Computed values

With r2SCAN molecular dynamics, we obtain for the recoil ejection of TiO from the surface of (100) surface of TiN, initially bare, with 8.4 oxygen atoms added per square nanometer (13.85 eV outward normal kick, whole TiO moiety with shared ligands, anchored by 5 Ti-N and 1 O-Ti bonds, Ti 1.80 Å below the highest atom, 0.71 nm² cell, 0 K, 1 trajectory) a maximum restoring force on TiO of 6.32 eV/Å, a TiO height relative to its initial position at maximum force of 1.05 angstrom, a polar angle of the TiO flight direction upon escape from the surface of 50 deg, an E_trans,∥(TiO) on clearing the surface of 1.10 eV, a KE_rot + KE_vib of TiO as it clears the surface of 0.14 eV and an E_kin of the slab at the instant the ejected TiO clears the surface of 1.81 eV.